Computed values

Q: What does PET-MAD-S 1.6 (machine-learned potential) give for Cu<sub>2</sub>GaBSe<sub>4</sub> (Ama2)?
A: The Voigt–Reuss–Hill shear modulus is 34.50 GPa, the Young's modulus (Voigt–Reuss–Hill average) is 89.41 GPa, the ν<sub>VRH</sub> is 0.296, the aggregate compressional wave velocity V<sub>P</sub> is 4.613 km/s, the polycrystalline shear wave velocity is 2.483 km/s and the θ<sub>D</sub>^el is 307.0 K.

Task: estimate the GGA-PBEsol result for ordered NaBr<sub>0.5</sub>I<sub>0.5</sub> (R-3m).
Answer: Voigt–Reuss–Hill shear modulus 10.60 GPa, Young's modulus (Voigt–Reuss–Hill average) 26.96 GPa, total-energy difference E − E_Imma -5.97 meV atom⁻¹, ν<sub>VRH</sub> 0.271 and aggregate compressional wave velocity V<sub>P</sub> 3.067 km/s

Task: estimate the PET-OMat-S (machine-learned potential) result for Li<sub>2</sub>HgSiS<sub>2</sub>Se<sub>2</sub> (Aem2).
Answer: Voigt–Reuss–Hill shear modulus 15.40 GPa, Young's modulus (Voigt–Reuss–Hill average) 40.08 GPa, maximum zone-centre vibrational frequency of the computational cell 517.0 cm⁻¹, energy difference ΔE with respect to the Fmm2 ordered configuration 3.743 meV atom⁻¹, ν<sub>VRH</sub> 0.301 and aggregate compressional wave velocity V<sub>P</sub> 3.609 km/s

Task: estimate the PET-MAD-S 1.6 (machine-learned potential) result for TiIrRhCd (F-43m).
Answer: Voigt–Reuss–Hill shear modulus 64.21 GPa, Young's modulus (Voigt–Reuss–Hill average) 174.0 GPa, C<sub>11</sub> 302.1 GPa, C<sub>12</sub> 124.3 GPa, C<sub>13</sub> 173.6 GPa and C<sub>33</sub> 254.5 GPa

Q: What does PET-MAD-S 1.6 (machine-learned potential) give for ordered Sc<sub>0.6</sub>In<sub>0.4</sub>N (Immm)?
A: The Voigt–Reuss–Hill shear modulus is 127.8 GPa, the Young's modulus (Voigt–Reuss–Hill average) is 314.0 GPa, the ν<sub>VRH</sub> is 0.229, the aggregate compressional wave velocity V<sub>P</sub> is 7.721 km/s, the polycrystalline shear wave velocity is 4.580 km/s and the θ<sub>D</sub>^el is 662.4 K.

Q: What does r2SCAN meta-GGA give for CsCl-type CoSi (Pm-3m) (remark: doubtful: the cell is unstable against strain in DFT)?
A: The Voigt–Reuss–Hill shear modulus is 85.92 GPa, the Young's modulus (Voigt–Reuss–Hill average) is 227.9 GPa, the C<sub>11</sub> is 310.9 GPa, the C<sub>12</sub> is 172.6 GPa, the C<sub>44</sub> is 99.30 GPa and the ν<sub>VRH</sub> is 0.326.

Task: estimate the Stillinger-Weber (force field) result for Zn<sub>2</sub>HgSe<sub>2</sub>Te (Cm).
Answer: Voigt–Reuss–Hill shear modulus 26.27 GPa, Young's modulus (Voigt–Reuss–Hill average) 69.25 GPa, ν<sub>VRH</sub> 0.318, aggregate compressional wave velocity V<sub>P</sub> 3.896 km/s, polycrystalline shear wave velocity 2.013 km/s and θ<sub>D</sub>^el 225.5 K

Task: estimate the r2SCAN+rVV10 result for SbI<sub>3</sub> (C2/m) (lattice fixed to that of RuI<sub>3</sub>).
Answer: Voigt–Reuss–Hill shear modulus 19.20 GPa, Young's modulus (Voigt–Reuss–Hill average) 51.49 GPa and ν<sub>VRH</sub> 0.341